{"formula": "non-crystalline Ga2O3", "case": "Ga atom (neighbours O at 1.86, 1.96, 1.98 and 2.14 Å; H at 1.62 Å; nearest metal Ga at 3.07 Å; 1.62 Å from the defect) at interstitial H (charge -1; as H on metal; nearest metals Ga at 1.6 Å, Ga at 1.9 Å, Ga at 2.9 Å, Ga at 3.0 Å and Ga at 3.4 Å)", "xc": "r2SCAN ΔSCF", "remark": "not checked against measurements; a learned potential made the glass; usually not the lowest form at this charge; includes a lasting rearrangement of the glass; without the cell's charged background, about 0.2 eV higher per unit of positive charge", "Ga 2p core-level binding energy shift relative to the Ga average in the defect-free film [eV]": -0.34}
{"formula": "amorphous mixed oxide of indium, gallium and zinc in the atomic proportions 1:1:4", "case": "Ga atom (neighbours O at 1.80, 1.81, 1.83 and 1.84 Å; nearest metal Zn at 2.99 Å), melt-quench model no. 5, without defects", "xc": "r2SCAN ΔSCF", "remark": "not checked against measurements; a learned potential made the glass", "Ga 2p core-level binding energy shift relative to the Ga average in the defect-free film [eV]": -0.31}
{"formula": "indium gallium oxide (amorphous, 2 In per 1 Ga)", "case": "Ga atom (neighbours O at 1.81, 1.82 and 1.85 Å; H at 1.65 Å; nearest metal In at 3.21 Å; 1.65 Å from the defect) at an O vacancy holding one H (charge +1; as H on metal; the missing O was bonded to 2 In and 1 Ga; nearest metals Ga at 1.9 Å, In at 2.1 Å, In at 2.7 Å, In at 3.3 Å and In at 3.5 Å)", "xc": "HSE06 ΔSCF on r2SCAN geometries", "remark": "not checked against measurements; a learned potential made the glass; without the cell's charged background, about 0.2 eV higher per unit of positive charge", "Ga 2p core-level binding energy shift relative to the Ga average in the defect-free film [eV]": 0.07}
{"formula": "β-Ga2O3(-201) capped with amorphous Al2O3", "case": "Ga atom (bonded to 4 O at 1.81 to 2.19 Å; 3.0 Å from the defect's centre; 4.3 Å into the β-Ga2O3 from the interface) at an O vacancy (charge +2; 3.1 Å into the β-Ga2O3 from the interface) in a stack", "xc": "PBEsol ΔSCF on HSE06 geometries", "remark": "atoms' shifts narrowly missed their lab check; one small model of the interface; the glass has partly ordered", "ΔE_B(Ga 2p) relative to the mean line in defect-free β-Ga2O3 [eV]": 0.96, "initial-state part of the Ga 2p shift (relative to the mean line inside the β-Ga2O3 without the defect) [eV]": 1.15, "final-state (screening) part of the Ga 2p shift (relative to the mean line inside the β-Ga2O3 without the defect) [eV]": -0.19}
{"formula": "coherently strained Al0.25Ga0.75N on GaN(0001)", "case": "Ga atom (bonded to 3 N at 1.86 to 1.87 Å; 2.4 Å from the defect's centre; 6.0 Å into the GaN from the interface at the Ga face (0001) of GaN) at an N vacancy (charge +3; 6.2 Å into the GaN from the interface at the N face (000-1) of GaN) in a stack", "xc": "HSE06 ΔSCF", "remark": "atoms' shifts narrowly missed their lab check; one small model of the interface; the alloy is an ordered stand-in", "E_B(Ga 2p) − ⟨E_B⟩(Ga 2p inside defect-free GaN) [eV]": 1.95}
{"formula": "Al2O3/In0.5Ga0.5As(001) with the substrate ending in a cation plane", "case": "Ga atom (bonded to 1 O at 1.83 Å and 2 As at 2.45 to 2.47 Å; 3.2 Å from the defect's centre; 0.6 Å into the In0.5Ga0.5As from the interface) at an O vacancy (charge +2; 0.8 Å into the amorphous Al2O3 from the interface) in a stack", "xc": "PBEsol ΔSCF on HSE06 geometries", "remark": "atoms' shifts narrowly missed their lab check; one small model of the interface; the alloy is an ordered stand-in; atoms move off their sites", "ΔE_B(Ga 2p) relative to the same atom in the defect-free system [eV]": 0.36, "initial-state part of the defect-induced Ga 2p BE shift (same atom, with vs. without the defect) [eV]": 0.75, "contribution of final-state screening to the gallium 2p XPS shift compared with the same atom without the defect [eV]": -0.39}
{"formula": "amorphous In-Ga-Zn oxide (In:Ga:Zn = 2:3:1)", "case": "Ga atom (neighbours O at 1.75, 1.78 and 1.83 Å; nearest metal Ga at 3.16 Å; 2.06 Å from the defect) at an O vacancy (charge +2; the missing O was bonded to 2 In and 1 Ga; nearest metals In at 1.7 Å, Ga at 2.1 Å, In at 2.5 Å, Ga at 2.8 Å and Zn at 3.0 Å)", "xc": "r2SCAN ΔSCF", "remark": "not checked against measurements; a learned potential made the glass; includes a lasting rearrangement of the glass; without the cell's charged background, about 0.2 eV higher per unit of positive charge", "Ga 2p core-level binding energy shift relative to the Ga average in the defect-free film [eV]": 1.05}
{"formula": "indium gallium oxide (amorphous, 1 In per 5 Ga)", "case": "Ga atom (neighbours O at 1.82, 1.83 and 1.86 Å; H at 1.61 Å; nearest metal Ga at 3.02 Å; 1.61 Å from the defect) at an O vacancy holding one H (charge +1; as H on metal; the missing O was bonded to 1 In and 2 Ga; nearest metals Ga at 1.7 Å, In at 2.1 Å, Ga at 2.3 Å, Ga at 3.2 Å and Ga at 3.4 Å)", "xc": "r2SCAN ΔSCF", "remark": "not checked against measurements; a learned potential made the glass; without the cell's charged background, about 0.2 eV higher per unit of positive charge", "Ga 2p core-level binding energy shift relative to the Ga average in the defect-free film [eV]": 0.51}
{"formula": "indium gallium oxide (amorphous, 1 In per 2 Ga)", "case": "Ga atom (neighbours O at 1.79, 1.83, 1.84 and 1.89 Å; nearest metal Ga at 2.96 Å), melt-quench model no. 7, without defects", "xc": "r2SCAN ΔSCF", "remark": "not checked against measurements; a learned potential made the glass", "Ga 2p core-level binding energy shift relative to the Ga average in the defect-free film [eV]": -0.37}
{"formula": "HfZrO4", "sg": "Pc", "case": "substitutional Ga on the Hf site complexed with substitutional Ti on the Hf site (Ga_Hf–Ti_Hf), polar orthorhombic phase, Hf and Zr in alternate (001) planes, charge -1, atom: Ga with 6 O at 1.91 to 2.35 Å, part of the defect", "xc": "HSE06 ΔSCF on r2SCAN geometries", "remark": "such values missed their lab check, which had only other elements", "ΔE_B(Ga 2p) relative to Ga_Hf (q = -1) [eV]": 0.10}
{"formula": "wurtzite GaN", "case": "substitutional Cd on the Ga site (Cd_Ga), charge -1, atom: Ga with 4 N at 1.89 to 1.96 Å, 3.2 Å from the defect", "xc": "HSE06 ΔSCF on r2SCAN geometries", "remark": "such values missed their lab check, which had only other elements", "Ga 2p core-level shift relative to the perfect crystal [eV]": -0.52}
{"formula": "amorphous mixed oxide of indium, gallium and zinc in the atomic proportions 1:2:1", "case": "Ga atom (with a share of the trapped electrons; neighbours O at 1.87, 1.88 and 1.88 Å; nearest metal Ga at 2.40 Å; 2.48 Å from the defect) at an O vacancy holding one H (charge -1; as H on metal; the missing O was bonded to 1 In and 2 Ga; nearest metals Ga at 1.7 Å, Ga at 2.1 Å, Ga at 2.5 Å, In at 3.2 Å and In at 3.4 Å)", "xc": "r2SCAN ΔSCF", "remark": "not checked against measurements; a learned potential made the glass; metals trap two of the electrons, and in HSE06 such forms are almost never as stable as charge +1; includes a lasting rearrangement of the glass; without the cell's charged background, about 0.2 eV higher per unit of positive charge", "Ga 2p core-level binding energy shift relative to the Ga average in the defect-free film [eV]": -0.87}
{"formula": "a-SiO2/a-InGaZnO4 stack", "case": "Ga atom (bonded to 5 O at 1.80 to 2.19 Å; 4.1 Å from the defect's centre; 0.9 Å into the amorphous InGaZnO4 from the interface) at C on O's site with added H (charge +7; 4.5 Å into the amorphous InGaZnO4 from the interface) in a stack", "xc": "PBEsol ΔSCF on HSE06 geometries", "remark": "atoms' shifts narrowly missed their lab check; one small model of the interface; includes a wider rearrangement of the stack; an unsure alignment; atoms move off their sites", "ΔE_B(Ga 2p) referenced to the average line position inside the a-InGaZnO4 layer without the defect [eV]": 1.44, "Ga 2p ΔBE (initial-state part, ref. mean BE inside a-InGaZnO4 without the defect) [eV]": 1.23, "ΔBE(Ga 2p), final-state component, w.r.t. avg. BE inside defect-free a-InGaZnO4 [eV]": 0.21}
{"formula": "amorphous In-Ga-Zn oxide (In:Ga:Zn = 1:1:2)", "case": "nearest metal to an H on metal at an O vacancy holding one H (charge +1)", "xc": "r2SCAN ΔSCF", "remark": "not checked against measurements; a learned potential made the glass; without the cell's charged background, about 0.2 eV higher per unit of positive charge; some sites include a lasting rearrangement of the glass", "mean Ga 2p core-level binding-energy shift over 9 Ga sites (relative to the Ga mean in the defect-free film) [eV]": 0.31, "ΔE_B(Ga 2p) relative to the Ga average in the defect-free film (minimum of 9 Ga sites) [eV]": 0.02, "Ga 2p BE shift vs. the defect-free film's Ga mean (highest of 9 sites occupied by Ga) [eV]": 0.60, "mean Zn 2p core-level binding-energy shift over 12 Zn sites (relative to the Zn mean in the defect-free film) [eV]": 0.32, "ΔE_B(Zn 2p) relative to the Zn average in the defect-free film (minimum of 12 Zn sites) [eV]": -0.30, "Zn 2p BE shift vs. the defect-free film's Zn mean (highest of 12 sites occupied by Zn) [eV]": 0.56}
{"formula": "amorphous mixed oxide of indium, gallium and zinc in the atomic proportions 1:3:6", "case": "Ga atom (neighbours O at 1.83, 1.88 and 1.94 Å; H at 1.57 Å; nearest metal Zn at 3.04 Å; 1.57 Å from the defect) at an O vacancy with one H 4.2 Å away (charge -1; as H on metal; the missing O was bonded to 1 Ga and 3 Zn; the metals nearest to the vacant site are Zn at 1.4 Å, Zn at 1.4 Å, Zn at 1.6 Å, Zn at 3.4 Å and Zn at 3.4 Å)", "xc": "r2SCAN ΔSCF", "remark": "not checked against measurements; a learned potential made the glass; metals trap two of the electrons, and in HSE06 such forms are almost never as stable as charge +1; without the cell's charged background, about 0.2 eV higher per unit of positive charge", "Ga 2p core-level binding energy shift relative to the Ga average in the defect-free film [eV]": -0.26}
{"formula": "gallium zinc oxide (amorphous, 2 Ga per 1 Zn)", "case": "Ga atom (neighbours O at 1.89, 1.91, 1.94 and 2.01 Å; H at 1.64 Å; nearest metal Zn at 2.91 Å; 1.64 Å from the defect) at an O vacancy holding one H (charge -1; as H on metal; the missing O was bonded to 3 Ga; nearest metals Ga at 1.5 Å, Ga at 2.0 Å, Zn at 2.7 Å, Ga at 2.8 Å and Zn at 3.4 Å)", "xc": "HSE06 ΔSCF on r2SCAN geometries", "remark": "not checked against measurements; a learned potential made the glass; metals trap two of the electrons; without the cell's charged background, about 0.2 eV higher per unit of positive charge", "Ga 2p core-level binding energy shift relative to the Ga average in the defect-free film [eV]": -0.34}
{"formula": "amorphous mixed oxide of indium, gallium and zinc in the atomic proportions 3:1:2", "case": "Ga atom (neighbours O at 1.82, 1.89, 2.00 and 2.20 Å; H at 1.64 Å; nearest metal In at 3.00 Å; 1.64 Å from the defect) at an O vacancy with one H 2.0 Å away (charge -1; as H on metal; the missing O was bonded to 3 In; the metals nearest to the vacant site are In at 1.7 Å, In at 1.7 Å, In at 2.2 Å, Ga at 3.6 Å and Ga at 3.6 Å)", "xc": "r2SCAN ΔSCF", "remark": "not checked against measurements; a learned potential made the glass; metals trap two of the electrons, and in HSE06 such forms are almost never as stable as charge +1; without the cell's charged background, about 0.2 eV higher per unit of positive charge", "Ga 2p core-level binding energy shift relative to the Ga average in the defect-free film [eV]": -0.30}
{"formula": "amorphous Ga-Zn oxide (Ga:Zn = 5:1)", "case": "Ga atom (with a share of the trapped electrons; neighbours O at 1.92, 1.93 and 1.99 Å; nearest metal Ga at 2.53 Å; 1.47 Å from the defect) at an O vacancy (charge 0; the missing O was bonded to 3 Ga; nearest metals Ga at 1.5 Å, Ga at 1.6 Å, Ga at 2.3 Å, Ga at 3.4 Å and Ga at 3.4 Å)", "xc": "r2SCAN ΔSCF", "remark": "not checked against measurements; a learned potential made the glass", "Ga 2p core-level binding energy shift relative to the Ga average in the defect-free film [eV]": -0.48}
{"formula": "amorphous Ga-Zn oxide (Ga:Zn = 1:1)", "case": "Ga atom (neighbours O at 1.85, 1.87 and 1.91 Å; H at 1.55 Å; nearest metal Ga at 3.09 Å; 1.55 Å from the defect) at interstitial H (charge -1; as H on metal; nearest metals Ga at 1.6 Å, Ga at 2.5 Å, Zn at 2.7 Å, Ga at 2.8 Å and Zn at 3.0 Å)", "xc": "r2SCAN ΔSCF", "remark": "not checked against measurements; a learned potential made the glass; usually not the lowest form at this charge; includes a lasting rearrangement of the glass; without the cell's charged background, about 0.2 eV higher per unit of positive charge", "Ga 2p core-level binding energy shift relative to the Ga average in the defect-free film [eV]": -0.17}
{"formula": "Al2O3 layer on the (0001) surface of Al0.25Ga0.75N", "case": "Ga atom (bonded to 4 N at 1.86 to 2.00 Å; 1.9 Å from the defect's centre; 1.6 Å into the Al0.25Ga0.75N from the interface at the N face (000-1) of Al0.25Ga0.75N) at an N dangling bond (backed by three Ga) (charge -1; 1.0 Å into the Al0.25Ga0.75N from the interface at the N face (000-1) of Al0.25Ga0.75N) in a stack", "xc": "PBEsol ΔSCF on HSE06 geometries", "remark": "atoms' shifts narrowly missed their lab check; one small model of the interface; the glass has partly ordered", "E_B(Ga 2p) − ⟨E_B⟩(Ga 2p inside defect-free Al0.25Ga0.75N) [eV]": -0.61, "initial-state component of the Ga 2p binding-energy shift, referenced to the average peak position inside the pristine Al0.25Ga0.75N [eV]": -0.65, "screening contribution to the Ga 2p core-level shift, referenced to the average inside the Al0.25Ga0.75N without the defect [eV]": 0.04}
{"formula": "HfO2 layer on the (110) surface of GaAs", "case": "Ga atom (bonded to 1 O at 2.04 Å and 3 As at 2.42 to 2.49 Å; 2.4 Å from the defect's centre; 1.1 Å into the GaAs from the interface) at an As dangling bond (backed by three Ga) (charge -1; 0.7 Å into the GaAs from the interface) in a stack", "xc": "HSE06 ΔSCF", "remark": "atoms' shifts narrowly missed their lab check; one small model of the interface", "E_B(Ga 2p) − ⟨E_B⟩(Ga 2p inside defect-free GaAs) [eV]": -0.17}
{"formula": "amorphous mixed oxide of indium, gallium and zinc in the atomic proportions 4:2:3", "case": "Ga atom (with a share of the trapped electrons; neighbours O at 1.90, 1.93 and 2.04 Å; nearest metal Zn at 2.60 Å; 1.69 Å from the defect) at an O vacancy (charge 0; the missing O was bonded to 1 In, 1 Ga and 1 Zn; nearest metals Ga at 1.7 Å, Zn at 1.9 Å, In at 2.4 Å, Zn at 3.0 Å and Zn at 3.5 Å)", "xc": "HSE06 ΔSCF on r2SCAN geometries", "remark": "not checked against measurements; a learned potential made the glass", "Ga 2p core-level binding energy shift relative to the Ga average in the defect-free film [eV]": -0.83}
{"formula": "amorphous mixed oxide of indium, gallium and zinc in the atomic proportions 5:1:6", "case": "random atom, defects: none", "xc": "LAK ΔSCF on r2SCAN geometries", "remark": "not checked against measurements; a learned potential made the glass", "mean Ga 2p binding energy of 14 sites minus that of all Ga atoms in the defect-free film [eV]": -0.02, "XPS binding-energy shift of Ga 2p from the gallium average in the defect-free film (lowest value among 14 sites) [eV]": -0.35, "Ga 2p core-level binding energy shift relative to the Ga average in the defect-free film (maximum over 14 sites) [eV]": 0.40, "1-standard-deviation spread of the Ga 2p XPS chemical shift over 14 sites [eV]": 0.20, "average Ga 2p chemical shift for gallium bonded to 4 O (9 sites, relative to the mean gallium binding energy in the defect-free film) [eV]": 0.00, "average Ga 2p chemical shift for gallium bonded to 5 O (5 sites, relative to the mean gallium binding energy in the defect-free film) [eV]": -0.07}
{"formula": "gallium zinc oxide (amorphous, 1 Ga per 5 Zn)", "case": "Ga atom (with a share of the trapped electrons; neighbours O at 1.92, 2.01 and 2.02 Å; nearest metal Zn at 2.70 Å; 1.53 Å from the defect) at an O vacancy holding one H (charge -1; as H on metal; the missing O was bonded to 1 Ga and 2 Zn; nearest metals Ga at 1.5 Å, Zn at 1.5 Å, Zn at 1.9 Å, Zn at 3.1 Å and Zn at 3.2 Å)", "xc": "r2SCAN ΔSCF", "remark": "not checked against measurements; a learned potential made the glass; it may ionize in a larger cell; metals trap two of the electrons, and in HSE06 such forms are almost never as stable as charge +1; without the cell's charged background, about 0.2 eV higher per unit of positive charge", "Ga 2p core-level binding energy shift relative to the Ga average in the defect-free film [eV]": -0.71}